Calculated properties

compound & case & method & remark & result \\
\hline
aqueous-phase oxidation of GeH(OH)2-SiH3 (a model cluster for SiGe) with H2SO5 at the Ge-Si bond & 3 extra explicit H2O, preassociated etchant at 1 mol/L, multistep oxidation & PBE0-D3(BJ)/SMD//B3LYP-D4 & this method missed its lab check & relative Gibbs energy of the pre-reactive complex (25 °C, separated reactants as zero) -4.0 kJ/mol; Gibbs activation energy ΔG‡ of TS1 measured from the separate reactants (2 H transfers with formation of the Si-O bond, 25 °C) 65.8 kJ/mol; free energy of INT1 (bond still intact) relative to isolated reactants at 25 °C 68.0 kJ/mol; free energy of the second transition state (Ge–Si bond breaking and hydrogen transfer) with respect to the isolated reactants at 25 °C 73.5 kJ/mol; G_rel of Int2 (bond cleaved without replacement, T = 25 °C, isolated reactants as zero) 19.4 kJ/mol; Gibbs energy of the third transition state relative to the separated reactants (Ge-O forms, O-O breaks and 3 H transfers, 25 °C) 51.4 kJ/mol \\
the aqueous oxidation of the Ge-Si bond of GeH2(OH)-SiH3 (a cluster model of SiGe) by H2O2 with NH3 & 3 further explicit waters, etchant at 1 mol/L, its parts already together, multistep oxidation & ωB97M-V/C-PCM//B3LYP-D4 & this method missed its lab check & relative Gibbs energy of the pre-reactive complex (25 °C, separated reactants as zero) 22.2 kJ/mol; free energy of the Si–O bond-forming transition state TS1 relative to the isolated reactants at 25 °C 57.6 kJ/mol; free energy of the intermediate before bond cleavage with respect to the isolated reactants at 25 °C 40.1 kJ/mol; Gibbs energy of the second transition state relative to the separated reactants (Ge-O forms, Ge-Si breaks, O-O breaks and 2 H transfers, 25 °C) 64.5 kJ/mol; G_rel of the product complex (25 °C, reference: infinitely separated reactants) -421.1 kJ/mol \\
the aqueous cleavage of the Hf-O bond of Hf(OSiH3)2(OH)-OSiH3 (a cluster model of a silicate of Hf) by OH⁻ & 3 further explicit waters, etchant at 1 mol/L, hydrolysis & PBE0-D3(BJ)/SMD//B3LYP-D4 & this method missed its lab check; includes the metal's uptake of water; the metal may hold too few waters; forms with a further bridge, which can be much lower, were left out & relative Gibbs energy of the pre-reactive complex (25 °C, separated reactants as zero) -68.9 kJ/mol; ΔGTS relative to the free reactants for Hf–O bond scission at 25 °C -14.2 kJ/mol; G_rel of the product complex (25 °C, reference: infinitely separated reactants) -42.8 kJ/mol \\
aqueous cleavage of the Si-O bond of Si(CH3)(OH)2-OSiH3 (a cluster model of a low-k organosilicate) by water (helped by acetic acid) & microsolvated by 3 extra waters, 1 mol/L etchant, associative route & PBE0-D3(BJ)/SMD//B3LYP-D4 & this method missed its lab check & relative Gibbs energy of the pre-reactive complex (25 °C, separated reactants as zero) 10.9 kJ/mol; ΔGIM relative to the sum of the isolated reactants (adduct intermediate, T = 25 °C) 72.2 kJ/mol; free energy of the second transition state (Si–O bond breaking and 2 hydrogen transfers) with respect to the isolated reactants at 25 °C 87.8 kJ/mol; G_rel of the product complex (25 °C, reference: infinitely separated reactants) 17.3 kJ/mol \\
wet-etch step in which HF2⁻ breaks the Ge-Ge bond of Ge(OH)-Ge at a corner of a ten-atom germanium cluster terminated by H (cluster model of the (111) Ge face), in aqueous solution & microsolvated by 3 extra waters, 1 mol/L etchant, associative route & LC-ωPBE-D3(BJ)/SMD//B3LYP-D4 & this method missed its lab check & relative Gibbs energy of the pre-reactive complex (25 °C, separated reactants as zero) 20.2 kJ/mol; G(TS1) − G(separated reactants) for Ge–F bond formation with H transfer at 25 °C 107.4 kJ/mol; free energy of intermediate 1 (adduct) at 25 °C with respect to the separated reactants 106.4 kJ/mol; Gibbs free energy of the second intermediate (bond cleaved, new group on the central atom) relative to the separated reactants at 25 °C 136.1 kJ/mol; G_rel of intermediate 3 (bond cleaved, new substituent on the central atom, 25 °C, zero at isolated reactants) 158.2 kJ/mol; G_rel of the product complex (25 °C, reference: infinitely separated reactants) 29.9 kJ/mol \\
aqueous cleavage of the Si-Ge bond of SiH2-Ge on an edge of a ten-atom cage cut from silicon and capped with H, as on a (100) face, with Si elsewhere (a cluster model of SiGe) by OH⁻ & 3 additional explicit water molecules, 1 M etchant, direct pathway without adduct formation & PBE0-D3(BJ)/SMD//B3LYP-D4 & this method missed its lab check & relative Gibbs energy of the pre-reactive complex (25 °C, separated reactants as zero) 32.0 kJ/mol; ΔG‡(TS1) from separated reactants for Si–O formation, Si–Ge cleavage and H transfer at 25 °C 52.0 kJ/mol; ΔG(separated reactants → intermediate) at 25 °C, with the bond cleaved and a new substituent on the central atom 8.4 kJ/mol; ΔG‡(TS2, H transfer) measured from the separated reactants at 25 °C 26.9 kJ/mol; G_rel of the product complex (25 °C, reference: infinitely separated reactants) -17.1 kJ/mol \\
aqueous cleavage of the Ge-O bond of Ge(GeH3)2(OH)-OGeH3 (a cluster model of germanium's native oxide) by water & pure water, 3 explicit water molecules added, direct reaction, no adduct formed & PBE0-D3(BJ)/SMD//B3LYP-D4 & this method missed its lab check & relative Gibbs energy of the pre-reactive complex (25 °C, separated reactants as zero) 6.2 kJ/mol; free-energy barrier from the separated reactants for forming one Ge–O bond and cleaving another Ge–O bond with 2 hydrogen transfers at 25 °C 90.3 kJ/mol; G_rel of the product complex (25 °C, reference: infinitely separated reactants) 13.0 kJ/mol \\
H3PO4-mediated Si–N bond scission by water at the SiF2-NH unit of the SiF2NH(SiH2NH)3 ring (silicon nitride cluster model, aqueous phase) & microsolvated by 3 extra waters, 1 mol/L etchant, associative route & LC-ωPBE-D3(BJ)/SMD//B3LYP-D4 & this method missed its lab check & relative Gibbs energy of the pre-reactive complex (25 °C, separated reactants as zero) 21.9 kJ/mol; free energy of the Si–O bond-forming transition state TS1 relative to the isolated reactants at 25 °C 31.3 kJ/mol; free energy of intermediate 1 (adduct) at 25 °C with respect to the separated reactants 10.5 kJ/mol; ΔG‡(TS2, H transfer) measured from the separated reactants at 25 °C 14.9 kJ/mol; Gibbs free energy of the second intermediate (adduct) relative to the separated reactants at 25 °C -2.1 kJ/mol; Gibbs free energy of TS3 (Si-O bond formation) relative to the separated reactants at 25 °C 27.2 kJ/mol \\
wet-chemical Si-H bond oxidation by aqueous H2O2 in a SiH(SiH3)(OH)-H cluster representing silicon & microsolvated by 3 additional H2O, c(etchant) = 1 mol/L, oxidation in multiple steps & ωB97M-V/SMD//B3LYP-D4 & this method missed its lab check & relative Gibbs energy of the pre-reactive complex (25 °C, separated reactants as zero) 24.5 kJ/mol; ΔGIM relative to the sum of the isolated reactants (adduct intermediate, T = 25 °C) 75.3 kJ/mol; G_rel of TS2 (H–O formation + Si–H scission + O–O scission + H transfer, 25 °C, zero at isolated reactants) 123.7 kJ/mol; G_rel of the product complex (25 °C, reference: infinitely separated reactants) -425.5 kJ/mol \\
Hf-N bond breaking at the oxidized surface of hafnium nitride (modeled by the cluster Hf(OH)3-NH2) by an aqueous F⁻ etchant & 3 additional explicit waters, etchant concentration 1 mol/L, via initial coordination of the entering group to the metal & LC-ωPBE-D3(BJ)/SMD//B3LYP-D4 & this method missed its lab check; includes the metal's uptake of water; the metal may hold too few waters & relative Gibbs energy of the pre-reactive complex (25 °C, separated reactants as zero) -95.7 kJ/mol; free energy of the Hf–F bond-forming transition state TS1 relative to the isolated reactants at 25 °C -63.2 kJ/mol; ΔG(separated reactants → intermediate) at 25 °C, with the bond still intact and a new ligand other than water on the metal -132.4 kJ/mol; Gibbs energy of the Hf–N cleavage transition state (TS2) at 25 °C measured from the reactants at infinite separation -84.0 kJ/mol; G_rel of the product complex (25 °C, reference: infinitely separated reactants) -116.3 kJ/mol \\
the aqueous cleavage of the Si-O bond of SiF3-OAl(OH)2(H2O) (a cluster model of a silicate of Al) by HF with H3O⁺ & 3 further explicit waters, etchant at 1 mol/L, its parts already together, associative path & LC-ωPBE-D3(BJ)/SMD//B3LYP-D4 & this method missed its lab check; includes the metal's uptake of water; the metal may hold too few waters; forms with a further bridge, which can be much lower, were left out & relative Gibbs energy of the pre-reactive complex (25 °C, separated reactants as zero) -64.8 kJ/mol; free energy of the Si–F bond-forming transition state TS1 relative to the isolated reactants at 25 °C -42.9 kJ/mol; free energy of intermediate 1 (adduct) at 25 °C with respect to the separated reactants -65.0 kJ/mol; Gibbs free energy change from the isolated reactants to the second transition state (involving 2 H transfers) at 25 °C -31.6 kJ/mol; Gibbs free energy of the second intermediate (adduct) relative to the separated reactants at 25 °C -43.0 kJ/mol; Gibbs free energy of TS3 (Si-O bond formation) relative to the separated reactants at 25 °C -30.4 kJ/mol \\
the aqueous oxidation of the Si-C bond of Si(OH)F2-CH3 (a cluster model of a low-k organosilicate) by peracetic acid & 3 further explicit waters, etchant at 1 mol/L, multistep oxidation & PBE0-D3(BJ)/SMD//B3LYP-D4 & this method missed its lab check & relative Gibbs energy of the pre-reactive complex (25 °C, separated reactants as zero) 19.3 kJ/mol; Gibbs energy of the first transition state relative to the separated reactants (2 Si-O bonds form and 3 H transfers, 25 °C) 98.1 kJ/mol; ΔGIM relative to the sum of the isolated reactants (adduct intermediate, T = 25 °C) 57.5 kJ/mol; Gibbs energy of the second transition state relative to the separated reactants (C-O forms, Si-C breaks and O-O breaks, 25 °C) 120.8 kJ/mol; G_rel of the product complex (25 °C, reference: infinitely separated reactants) -314.6 kJ/mol \\
the aqueous cleavage of the Ga-O bond of GaCl2(H2O)-OGa(OH)2(H2O) (a cluster model of Ga2O3) by HF2⁻ & 3 further explicit waters, etchant at 1 mol/L, a path on which the metal first binds the new group & ωB97M-V/C-PCM//B3LYP-D4 & this method missed its lab check; includes the metal's uptake of water; the metal may hold too few waters; forms with a further bridge, which can be much lower, were left out & relative Gibbs energy of the pre-reactive complex (25 °C, separated reactants as zero) -10.4 kJ/mol; free energy of the Ga–F bond-forming transition state TS1 relative to the isolated reactants at 25 °C -6.7 kJ/mol; free energy of intermediate 1 (bond not yet cleaved, new ligand other than water bound to the metal) at 25 °C with respect to the separated reactants -50.7 kJ/mol; Gibbs energy change from the separated reactants to transition state 2 (formation of the Ga–F bond accompanied by hydrogen transfer) at 25 °C -23.8 kJ/mol; G_rel of intermediate 2 after coordination of a new non-water ligand to the metal and before bond cleavage (25 °C, reference: separated reactants) -63.1 kJ/mol; ΔG(separated reactants → Ga-O cleavage TS3) at 25 °C -29.3 kJ/mol \\
the aqueous cleavage of the Al-N bond of AlCl2(H2O)-NHAl(OH)2(H2O) (a cluster model of AlN) by H2O2 (keeping its O-O bond) & 3 further explicit waters, etchant at 1 mol/L, a path on which the metal first binds the new group & PBE0-D3(BJ)/SMD//B3LYP-D4 & this method missed its lab check; includes the metal's uptake of water; the metal may hold too few waters; forms with a further bridge, which can be much lower, were left out & relative Gibbs energy of the pre-reactive complex (25 °C, separated reactants as zero) -16.4 kJ/mol; G(TS1) − G(separated reactants) for Al–O bond formation with H transfer at 25 °C 26.1 kJ/mol; ΔG(separated reactants → intermediate) at 25 °C, with the bond still intact and a new ligand other than water on the metal 9.9 kJ/mol; Gibbs energy of the Al–N cleavage transition state (TS2) at 25 °C measured from the reactants at infinite separation 65.0 kJ/mol; G_rel of the product complex (25 °C, reference: infinitely separated reactants) -42.7 kJ/mol \\
aqueous cleavage of the Si-O bond of Si(OH)-O at a corner of the cube Si8O12, whose other corners bear H (a cluster model of SiO2) by HF2⁻ & microsolvated by 3 extra waters, 1 mol/L etchant, associative route & LC-ωPBE-D3(BJ)/SMD//B3LYP-D4 & this method missed its lab check & relative Gibbs energy of the pre-reactive complex (25 °C, separated reactants as zero) 19.8 kJ/mol; free energy of the Si–F bond-forming transition state TS1 relative to the isolated reactants at 25 °C 57.3 kJ/mol; ΔGIM relative to the sum of the isolated reactants (adduct intermediate, T = 25 °C) 41.4 kJ/mol; free energy of the second transition state (Si–O bond breaking and hydrogen transfer) with respect to the isolated reactants at 25 °C 59.3 kJ/mol; G_rel of the product complex (25 °C, reference: infinitely separated reactants) 13.9 kJ/mol \\
the aqueous cleavage of the Al-N bond of Al(OH)2(H2O)-NHAl(OH)2(H2O) (a cluster model of AlN) by NH2OH (by its O) & 3 further explicit waters, etchant at 1 mol/L, a path on which the metal first binds the new group & LC-ωPBE-D3(BJ)/SMD//B3LYP-D4 & this method missed its lab check; includes the metal's uptake of water; the metal may hold too few waters; forms with a further bridge, which can be much lower, were left out & relative Gibbs energy of the pre-reactive complex (25 °C, separated reactants as zero) -23.3 kJ/mol; free energy of the Al–O bond-forming transition state TS1 relative to the isolated reactants at 25 °C 18.8 kJ/mol; G_rel of the product complex (25 °C, reference: infinitely separated reactants) -59.9 kJ/mol \\
aqueous cleavage of the Ge-Ge bond of GeH-Ge at a corner of a ten-atom cage cut from germanium and capped with H, as on a (111) face (a cluster model of germanium) by F⁻ & 3 additional explicit water molecules, 1 M etchant, direct pathway without adduct formation & PBE0-D3(BJ)/SMD//B3LYP-D4 & this method missed its lab check & relative Gibbs energy of the pre-reactive complex (25 °C, separated reactants as zero) 29.4 kJ/mol; ΔG(separated reactants → intermediate) at 25 °C, with the bond cleaved and a new substituent on the central atom 136.6 kJ/mol; Gibbs energy change from the separated reactants to transition state 2 (formation of the Ge–O bond accompanied by hydrogen transfer) at 25 °C 167.9 kJ/mol; G_rel of the product complex (25 °C, reference: infinitely separated reactants) 104.7 kJ/mol \\
the aqueous cleavage of the Si-O bond of Si(OH)F2-OSi(OH)3 (a cluster model of SiO2) by two HF & 3 further explicit waters, etchant at 1 mol/L, its parts already together, associative path & ωB97M-V/C-PCM//B3LYP-D4 & this method missed its lab check & relative Gibbs energy of the pre-reactive complex (25 °C, separated reactants as zero) 20.9 kJ/mol; free energy of the Si–F bond-forming transition state TS1 relative to the isolated reactants at 25 °C 41.4 kJ/mol; free energy of intermediate 1 (adduct) at 25 °C with respect to the separated reactants 18.4 kJ/mol; Gibbs free energy change from the isolated reactants to the second transition state (involving 3 H transfers) at 25 °C 23.3 kJ/mol; Gibbs free energy of the second intermediate (adduct) relative to the separated reactants at 25 °C 13.8 kJ/mol; relative Gibbs energy of TS3 at 25 °C (Si-F bond formation and H transfer, separated reactants = 0) 35.0 kJ/mol \\
the aqueous cleavage of the Ge-O bond of Ge(OH)3-OGe(OH)3 (a cluster model of GeO2) by F⁻ & no further explicit waters, etchant at 1 mol/L, associative path & ωB97M-V/C-PCM//B3LYP-D4 & this method missed its lab check; with so few waters the separated reactants lie too high, so the etchant seems too reactive & relative Gibbs energy of the pre-reactive complex (25 °C, separated reactants as zero) -63.6 kJ/mol; free energy of the Ge–F bond-forming transition state TS1 relative to the isolated reactants at 25 °C -61.3 kJ/mol; ΔGIM relative to the sum of the isolated reactants (adduct intermediate, T = 25 °C) -86.0 kJ/mol; G_rel of the product complex (25 °C, reference: infinitely separated reactants) -24.1 kJ/mol \\
H2PO4⁻ attack on a Si(CH3)(OH)2-NHSiH3 cluster representing SiCN with Si–N bond rupture in aqueous medium & microsolvated by 3 extra waters, 1 mol/L etchant, associative route & PBE0-D3(BJ)/SMD//B3LYP-D4 & this method missed its lab check & relative Gibbs energy of the pre-reactive complex (25 °C, separated reactants as zero) 4.9 kJ/mol; free energy of the Si–O bond-forming transition state TS1 relative to the isolated reactants at 25 °C 64.6 kJ/mol; ΔGIM relative to the sum of the isolated reactants (adduct intermediate, T = 25 °C) 21.2 kJ/mol; Gibbs energy of the Si–N cleavage transition state (TS2) at 25 °C measured from the reactants at infinite separation 23.6 kJ/mol; G_rel of the product complex (25 °C, reference: infinitely separated reactants) -20.1 kJ/mol \\
the aqueous cleavage of the Zr-O bond of Zr(OH)3-OZr(OH)3 (a cluster model of ZrO2) by F⁻ & 6 further explicit waters, etchant at 1 mol/L, a path on which the metal first binds the new group & PBE0-D3(BJ)/SMD//B3LYP-D4 & this method missed its lab check; includes the metal's uptake of water; the metal may hold too few waters; forms with a further bridge, which can be much lower, were left out & relative Gibbs energy of the pre-reactive complex (25 °C, separated reactants as zero) -63.6 kJ/mol; free energy of the Zr–F bond-forming transition state TS1 relative to the isolated reactants at 25 °C -23.2 kJ/mol; ΔG(separated reactants → intermediate) at 25 °C, with the bond still intact and a new ligand other than water on the metal -95.1 kJ/mol; Gibbs energy of the Zr–O cleavage transition state (TS2) at 25 °C measured from the reactants at infinite separation -48.4 kJ/mol; G_rel of the product complex (25 °C, reference: infinitely separated reactants) -77.6 kJ/mol \\
the aqueous cleavage of the Ge-O bond of GeF3-OSi(OH)3 (a cluster model of a silicate of Ge) by H2O2 (keeping its O-O bond) & 3 further explicit waters, etchant at 1 mol/L, associative path & PBE0-D3(BJ)/SMD//B3LYP-D4 & this method missed its lab check & relative Gibbs energy of the pre-reactive complex (25 °C, separated reactants as zero) 13.3 kJ/mol; free energy of intermediate 1 (adduct) at 25 °C with respect to the separated reactants -23.0 kJ/mol; Gibbs free energy of TS2 (Ge–O bond formation) relative to the separated reactants at 25 °C -3.8 kJ/mol; Gibbs free energy of the second intermediate (adduct) relative to the separated reactants at 25 °C -27.1 kJ/mol; ΔG‡ of TS3 (step with 2 H transfers) with respect to the separated reactants at 25 °C -5.3 kJ/mol; Gibbs energy of the third reaction intermediate (adduct) minus the summed Gibbs energies of the individual reactants at 25 °C -14.5 kJ/mol \\
Si–H bond of the SiGe model cluster SiH(GeH3)2–H oxidized by aqueous H2O2 in the presence of NH3 & 3 extra explicit H2O, preassociated etchant at 1 mol/L, multistep oxidation & LC-ωPBE-D3(BJ)/SMD//B3LYP-D4 & this method missed its lab check & relative Gibbs energy of the pre-reactive complex (25 °C, separated reactants as zero) 25.2 kJ/mol; G(TS1) − G(separated reactants) for Si–O bond formation with H transfer at 25 °C 60.8 kJ/mol; ΔGIM relative to the sum of the isolated reactants (adduct intermediate, T = 25 °C) 60.6 kJ/mol; G(TS2) − G(separated reactants) at 25 °C (TS2: H–O formation, Si–H and O–O cleavage) 138.8 kJ/mol; G_rel of the product complex (25 °C, reference: infinitely separated reactants) -386.4 kJ/mol \\
splitting of the silicon–hydrogen bond of Si(SiH3)3–H (a cluster mimicking silicon) by HF dissolved in water & microsolvated by 6 extra waters, 1 mol/L etchant, associative route & ωB97M-V/SMD//B3LYP-D4 & this method missed its lab check & relative Gibbs energy of the pre-reactive complex (25 °C, separated reactants as zero) 24.8 kJ/mol; ΔGIM relative to the sum of the isolated reactants (adduct intermediate, T = 25 °C) 82.4 kJ/mol; free energy of the Si–H cleavage/H-transfer transition state TS2 at 25 °C relative to the reactants at infinite separation 94.9 kJ/mol; G_rel of the product complex (25 °C, reference: infinitely separated reactants) -22.8 kJ/mol \\